DFT results

| crystal | space group | system | method | remark | result |
|---|---|---|---|---|---|
| SnMo2ZrSe8 | P2/m | at 1 GPa | DFT (LDA) | - | density of states within about 0.4 eV of the Fermi energy 0.470 states/eV per atom |
| Nb2Sn3Ge | Fdd2 | +2.4% uniaxial strain along [001] | DFT-HSE06 | - | density of states within about 0.4 eV of the Fermi energy 0.419 states/eV per atom |
| Ni4PdIrGe4Si2 | I4mm | (100) in-plane biaxial strain of +2.4%, no out-of-plane cell relaxation | SOGGA | - | density of states within about 0.4 eV of the Fermi energy 0.506 states/eV per atom |
| Co8Fe2WV | P-4m2 | - | DFT-r2SCAN | doubtful | density of states within about 0.4 eV of the Fermi energy 1.034 states/eV per atom; spin polarisation near the Fermi level -51.57 %; maximum site-projected spin moment 3.093 μ_B |
| In3ZnAu2 | Pn-3m | - | DFT-r2SCAN | - | density of states within about 0.4 eV of the Fermi energy 0.331 states/eV per atom |
| AlV3N2 | P6_3/mmc | - | MS0 | - | density of states within about 0.4 eV of the Fermi energy 0.809 states/eV per atom |
| güggenite (Cu2MgO3) | - | - | LAK | - | density of states within about 0.4 eV of the Fermi energy 0.346 states/eV per atom |
| Mo10B4AsP | I422 | +1% uniaxial strain parallel to [100] | DFT-PBEsol | - | density of states within about 0.4 eV of the Fermi energy 0.668 states/eV per atom; E_strain 1.280 meV per atom; uniaxial tensile stress (negative in compression) 3.157 GPa |
| Pt6MnTiSc4 | P-3m1 | - | BEEF-vdW | - | density of states within about 0.4 eV of the Fermi energy 0.773 states/eV per atom; spin polarisation near the Fermi level -9.01 %; maximum site-projected spin moment 3.469 μ_B |
| Co3Al | R-3m | - | DFT-r2SCAN | - | density of states within about 0.4 eV of the Fermi energy 0.810 states/eV per atom; spin polarisation near the Fermi level -63.96 %; maximum site-projected spin moment 1.600 μ_B |
| Ge8SiC7 | P3m1 | at 1 GPa | LDA+SOC | - | density of states within about 0.4 eV of the Fermi energy 0.244 states/eV per atom |
| Sn3CuAgAu7 | Imm2 | uniaxial strain ∥ [010]: +2.4%, transverse dimensions constant | DFT-PBEsol | - | density of states within about 0.4 eV of the Fermi energy 0.311 states/eV per atom; E_strain 4.472 meV per atom; uniaxial tensile stress (negative in compression) 3.109 GPa |
| Co3Ta2Si | P6_3/mmc | - | rMS-RPBEl | - | density of states within about 0.4 eV of the Fermi energy 0.959 states/eV per atom |
| Ga4Al2N3AsP2 | R3 | +1.6% biaxial strain in the (0001) plane | BLYP | - | density of states within about 0.4 eV of the Fermi energy 0.077 states/eV per atom |
| Co8BC3 | C2/m | antiferromagnetic order between adjacent (010) planes | DFT-HSE06 | - | density of states within about 0.4 eV of the Fermi energy 0.201 states/eV per atom; spin polarisation near the Fermi level -8.69 %; maximum site-projected spin moment 1.631 μ_B |
| Ti3Ni4Ge2Si2 | Immm | - | DFT-r2SCAN | - | density of states within about 0.4 eV of the Fermi energy 0.509 states/eV per atom |
| Ti3ZrSe8 | R-3m | - | DFT (LDA) | - | density of states within about 0.4 eV of the Fermi energy 0.316 states/eV per atom |
| ZnMg5Ca8 | Cmmm | at 2 GPa | SG4 | - | density of states within about 0.4 eV of the Fermi energy 0.794 states/eV per atom |
| Al2Co8MoTi | P3m1 | - | DFT-r2SCAN | - | density of states within about 0.4 eV of the Fermi energy 0.952 states/eV per atom; spin polarisation near the Fermi level -39.01 %; maximum site-projected spin moment 1.812 μ_B |
| WUB4 | Cmmm | +1% isotropic strain within the (001) plane | DFT-HSE06 | - | density of states within about 0.4 eV of the Fermi energy 0.269 states/eV per atom; spin polarisation near the Fermi level -8.36 % |
| FePdSrAs2 | F222 | +1.6% uniaxial strain parallel to [001] | DFT-PBEsol | - | density of states within about 0.4 eV of the Fermi energy 0.583 states/eV per atom; maximum site-projected spin moment 2.261 μ_B; E_strain 0.199 meV per atom; uniaxial tensile stress (negative in compression) 0.404 GPa |
| Ba4Zr4O11 | Amm2 | - | WC | - | density of states within about 0.4 eV of the Fermi energy 0.154 states/eV per atom |
| TaW3Mo4Ru4Pt4 | Immm | -4.5% biaxial strain in the (001) plane, other dimensions held | DFT-PBEsol | - | density of states within about 0.4 eV of the Fermi energy 0.613 states/eV per atom; E_strain 150.3 meV per atom; mean in-plane stress σ_∥ (positive = tensile) -40.39 GPa |
| Ru12Al2In | I4/m | - | rSCAN | doubtful: the average over energy may be far from the value at the Fermi level itself, and can even change the other way | density of states within about 0.4 eV of the Fermi energy 1.124 states/eV per atom |
| Ti6C5S | C2/m | at 3 GPa | DFT-r2SCAN | - | density of states within about 0.4 eV of the Fermi energy 0.283 states/eV per atom |
| CoRhScSi2 | C2 | - | DFT-r2SCAN | - | density of states within about 0.4 eV of the Fermi energy 0.463 states/eV per atom |
| Sn4NbS8Se2 | P3m1 | [11-20], [0001] shear strain component = +4.5% | BEEF-vdW | - | density of states within about 0.4 eV of the Fermi energy 0.168 states/eV per atom |
| Hf3C2Sb | P6_3/mmc | -0.75% isotropic strain within the (0001) plane | AM05 | - | density of states within about 0.4 eV of the Fermi energy 0.320 states/eV per atom |
| Cd7SSe5Te | R3m | - | DFT-PBEsol | - | density of states within about 0.4 eV of the Fermi energy 0.213 states/eV per atom |
| Ga4Pd2Cu2Y3 | Cm | +4.5% isotropic strain within the (001) plane | DFT-PBEsol | - | density of states within about 0.4 eV of the Fermi energy 0.593 states/eV per atom; E_strain 24.20 meV per atom; mean in-plane stress σ_∥ (positive = tensile) 4.581 GPa |
| Sn4S5Te3 | P3m1 | -2% uniaxial strain parallel to [1-100] | PBEsol+D3(BJ) | - | density of states within about 0.4 eV of the Fermi energy 0.293 states/eV per atom |
| Pt5Ni7 | Pmmm | - | DFT-r2SCAN | - | density of states within about 0.4 eV of the Fermi energy 1.084 states/eV per atom; spin polarisation near the Fermi level -64.37 %; maximum site-projected spin moment 0.958 μ_B |